Calculated properties

| compound | symmetry | system | functional | remark | result |
|---|---|---|---|---|---|
| wurtzite BeO | P63mc | Ti on Be's site | r²SCAN | may be far off, from a poor partition | titanium Bader net charge at a total defect charge of +2 2.26 e; titanium Bader net charge at a total defect charge of +1 1.93 e; titanium Bader net charge at a total defect charge of 0 1.49 e; titanium Bader net charge at a total defect charge of -1 1.03 e; titanium Bader net charge at a total defect charge of -4 -1.32 e |
| rhombohedral YOF | - | point defect Ti_i | r²SCAN | - | titanium Bader net charge at a total defect charge of +4 2.19 e; titanium Bader net charge at a total defect charge of +3 2.01 e; titanium Bader net charge at a total defect charge of +2 1.61 e; titanium Bader net charge at a total defect charge of +1 1.31 e; titanium Bader net charge at a total defect charge of 0 1.07 e |
| CuAu-ordered GaAlAs2 | P-4m2 | interstitial Ti, an ordered alloy | r²SCAN | - | titanium Bader net charge at a total defect charge of +2 1.21 e; titanium Bader net charge at a total defect charge of +1 1.04 e |
| zircon-type HfSiO4 | - | point defect Ti_Si | r²SCAN | - | titanium Bader net charge at a total defect charge of 0 2.23 e; titanium Bader net charge at a total defect charge of -1 1.96 e; titanium Bader net charge at a total defect charge of -2 1.66 e |